formula  case  functional  remark  result
low-density amorphous InGaZnO4 (5.53 g/cm³)  O atom (bonded to 3 In and 1 Zn; 3.25 Å from the defect) at an O vacancy holding two H (charge +2; as one H on metal and a hydroxyl; the missing O was bonded to 3 In and 1 Ga; nearest metals Ga at 1.9 Å, In at 2.3 Å, In at 2.4 Å, In at 2.6 Å and In at 3.5 Å)  r²SCAN  such values missed their lab check; a learned potential made the glass; includes a lasting rearrangement of the glass  quadrupole coupling C_Q of ¹⁷O -1.64 MHz; field-gradient asymmetry η 0.30
4H-carborundum  N_i–N_i, 4H polytype, charge +1, spin 1/2, about C1 symmetry  PBEsol on HSE06 geometries  this charge is never the stable one  net spin on all the C atoms 0.43 electrons; net spin on all the N atoms 0.33 electrons; net spin on all the Si atoms 0.24 electrons
amorphous SiO2 surface at a coverage of 4.1 OH per nm²  intact adsorbed W(CO)6, coverage 0.69 per nm²  r2SCAN on r2SCAN+rVV10 geometries  one small patch, and a learned potential made the glass; the surface is metastable, as it has a lower form  shift of the vacuum level by the adsorbate (relative to the adsorbate-free surface) 0.09 eV
CsCl-type RuAl Σ3 (112)[1-10] symmetric tilt boundary with Ni replacing Ru  2.29 solute atoms per nm²  r²SCAN  the solute's site lies off the boundary plane  shortest Ni-Al distance 2.54 Å; shortest Ni-Ru distance 2.58 Å; Bader charge of the Ni solute -0.86 e; expansion normal to the boundary, relative to the clean one -0.04 Å